Computed values

Na3BaGe3 (space group C2/m, #12) (spin-orbit: if heavy) was studied in linear response in r2SCAN, where its electron-phonon coupling constant λ equals 0.254. Within r²SCAN, Sc2Nb3Ge3 (space group Amm2, #38) is found to have a density of 6.77 g cm⁻³, an E_compound − E_competing phases of 17 meV atom⁻¹, an atomisation energy per atom of 5.58 eV per atom and a N(E_F) of 0.45 per eV per atom. Er5GeS5 (space group C2/m) was studied in r²SCAN, where its density equals 7.02 g cm⁻³, its E_compound − E_competing phases equals -12 meV atom⁻¹ and its N(E_F) equals 0.17 per eV per atom. LaFeSi2 (space group Cmcm, #63) was studied in r²SCAN, where its highest magnetic moment on any atom equals 2.30 μ_B, its μ_0M_s equals 0.00 T, its spin polarization ratio at the Fermi energy (absolute value) equals 0.00 % and its magnetic energy difference ΔE = E_other − E_FM (lowest-energy other order) equals -23 meV per magnetic atom.